Zr₅NiSb₃ [P6₃/mcm, #193] by AM05 → mean density of states in a window of roughly ±0.4 eV centred on E_F 0.688 states/eV per atom
TaNb₃C₂N₂ [P-6m2, #187], neutral O interstitial defect, 32-atom supercell by DFT (PBEsol) → mean density of states in a window of roughly ±0.4 eV centred on E_F 0.347 states/eV per atom
SnSi₄CGe₄ [I-4m2, #119], B-for-C substitution, substituted fraction x = 1/5 by r2SCAN+SOC → mean density of states in a window of roughly ±0.4 eV centred on E_F 0.117 states/eV per atom
Ni₆Zn₂N [P4/mmm, #123], Hg-for-Zn substitution, substituted fraction x = 1/8 by r2SCAN+SOC → mean density of states in a window of roughly ±0.4 eV centred on E_F 0.741 states/eV per atom
La₃CoGa₃Ge₂ [P31m, #157] by hybrid DFT (HSE06) → mean density of states in a window of roughly ±0.4 eV centred on E_F 0.339 states/eV per atom, spin polarization P close to the Fermi level 13.27 %, maximum site-projected spin moment 1.660 μ_B
D022 titanium trialuminide [I4/mmm, #139], In-for-Ti substitution, substituted fraction x = 1/16 by DFT (r2SCAN) → mean density of states in a window of roughly ±0.4 eV centred on E_F 0.419 states/eV per atom
Ca₃Ga₃Si [P-1, #2] by r2SCAN+SOC → mean density of states in a window of roughly ±0.4 eV centred on E_F 0.462 states/eV per atom
Ti2MoGe2Si4 [C222] by DFT (PBEsol) → mean density of states in a window of roughly ±0.4 eV centred on E_F 0.326 states/eV per atom
SrInAlGe₂ [P3m1, #156] by DFT (PBEsol) → mean density of states in a window of roughly ±0.4 eV centred on E_F 0.145 states/eV per atom
Li₂MgRuO₄ [P2/m, #10], neutral missing Ru atom, 32-atom supercell by DFT (PBEsol) → mean density of states in a window of roughly ±0.4 eV centred on E_F 0.304 states/eV per atom, spin polarization P close to the Fermi level 37.03 %, cell spin magnetic moment 7.922 μ_B, maximum site-projected spin moment 1.543 μ_B
Ba2CuGa3Ge4 [P-4m2] by BEEF-vdW → mean density of states in a window of roughly ±0.4 eV centred on E_F 0.326 states/eV per atom
TaNbCAs [P-6m2, #187] by OFR2 → mean density of states in a window of roughly ±0.4 eV centred on E_F 0.339 states/eV per atom
Ti₂Ag [I4/mmm, #139] by hybrid DFT (HSE06) → mean density of states in a window of roughly ±0.4 eV centred on E_F 0.452 states/eV per atom
La₄PdAg₃ [Pmm2, #25], neutral Ag-on-La antisite defect (next to 3 Ag and 4 Pd), 32-atom supercell by hybrid DFT (HSE06) → mean density of states in a window of roughly ±0.4 eV centred on E_F 0.749 states/eV per atom
Mg3Pt12Ag [P4/mmm] by DFT (PBEsol) → mean density of states in a window of roughly ±0.4 eV centred on E_F 0.769 states/eV per atom
B2 ruthenium aluminide [Pm-3m, #221], Be-for-Al substitution, doped with 12.5% beryllium by DFT (PBEsol) (remark: doubtful) → mean density of states in a window of roughly ±0.4 eV centred on E_F 0.815 states/eV per atom